YMoN3 in P21/m, (010) surface, 3.6 Å film; GGA-PBEsol; CBM depth below vacuum 2.92 eV
PdGaO₂ in R3̄m, (112̄0) face, slab thickness = 5.9 Å; GGA-PBEsol; CBM depth below vacuum 4.82 eV
RbMgBi in P4/nmm, (100) face, slab thickness = 12.4 Å; WC; CBM depth below vacuum 3.02 eV
La2CoAlO6 in R-3, (11-20) surface, 10.7 Å film; r²SCAN; CBM depth below vacuum 4.36 eV